At the DFT (r2SCAN) level, an O atom (bonded to 1 In and 2 Ga; 3.18 Å from the defect) at interstitial H (charge +1; as a hydroxyl; nearest metals Zn at 2.3 Å, Ga at 2.5 Å, In at 2.6 Å, Zn at 2.8 Å and In at 2.9 Å) in InGaZnO<sub>4</sub> in a low-density amorphous state at 5.53 g/cm³ (remark: such values missed their lab check; a learned potential made the glass) shows a ¹⁷O NMR quadrupolar coupling parameter C_Q of 5.69 MHz and an EFG asymmetry parameter η of 0.44.